Within r2SCAN, ZrScCa2O6 in P21/c is found to have a plasma energy ħω_p of 1.24 eV, a v_F,rms of 1.01 ×10⁵ m/s, a ρλ of 35.5 ×10⁻¹⁶ Ω m², a minimum plasma frequency of 0.84 eV, a plasma frequency along the direction where it is highest of 1.73 eV and a ρ_0λ along the best axis of 19.3 ×10⁻¹⁶ Ω m². PtV2 in Fmmm was studied in r2SCAN, where its plasma energy ħω_p equals 4.06 eV, its v_F,rms equals 2.95 ×10⁵ m/s, its ρλ equals 9.51 ×10⁻¹⁶ Ω m², its minimum plasma frequency equals 3.55 eV, its plasma frequency along the direction where it is highest equals 4.49 eV and its ρ_0λ along the best axis equals 7.48 ×10⁻¹⁶ Ω m². Mg2AuGa3 in Pmm2 was studied in r2SCAN, where its plasma energy ħω_p equals 7.26 eV, its v_F,rms equals 11.8 ×10⁵ m/s, its ρλ equals 11.6 ×10⁻¹⁶ Ω m², its minimum plasma frequency equals 5.25 eV, its plasma frequency along the direction where it is highest equals 9.33 eV and its ρ_0λ along the best axis equals 7.69 ×10⁻¹⁶ Ω m². Sr4Zn3In in I4/mmm was studied in r2SCAN, where its plasma energy ħω_p equals 3.84 eV, its v_F,rms equals 5.59 ×10⁵ m/s, its ρλ equals 20.1 ×10⁻¹⁶ Ω m², its minimum plasma frequency equals 3.83 eV, its plasma frequency along the direction where it is highest equals 3.84 eV and its ρ_0λ along the best axis equals 19.5 ×10⁻¹⁶ Ω m². Within r2SCAN, MgScY in P4/nmm is found to have a plasma energy ħω_p of 2.46 eV, a v_F,rms of 3.03 ×10⁵ m/s, a ρλ of 29.9 ×10⁻¹⁶ Ω m², a minimum plasma frequency of 0.87 eV, a plasma frequency along the direction where it is highest of 2.95 eV and a ρ_0λ along the best axis of 21.2 ×10⁻¹⁶ Ω m². Pt2MgLaP2 in P-3m1 was studied in r2SCAN, where its plasma energy ħω_p equals 4.25 eV, its v_F,rms equals 7.97 ×10⁵ m/s, its ρλ equals 22.1 ×10⁻¹⁶ Ω m², its minimum plasma frequency equals 1.62 eV, its plasma frequency along the direction where it is highest equals 5.08 eV and its ρ_0λ along the best axis equals 15.5 ×10⁻¹⁶ Ω m². Within r2SCAN, PdCoSr2N in P4/mmm is found to have a plasma energy ħω_p of 1.24 eV, a v_F,rms of 2.65 ×10⁵ m/s, a ρλ of 96.7 ×10⁻¹⁶ Ω m², a minimum plasma frequency of 0.95 eV, a plasma frequency along the direction where it is highest of 1.68 eV and a ρ_0λ along the best axis of 52.7 ×10⁻¹⁶ Ω m². Within r2SCAN, Mg2In5Ga2 in P-1 is found to have a plasma energy ħω_p of 6.84 eV, a v_F,rms of 10.3 ×10⁵ m/s, a ρλ of 11.5 ×10⁻¹⁶ Ω m², a minimum plasma frequency of 6.11 eV, a plasma frequency along the direction where it is highest of 7.41 eV and a ρ_0λ along the best axis of 10.1 ×10⁻¹⁶ Ω m².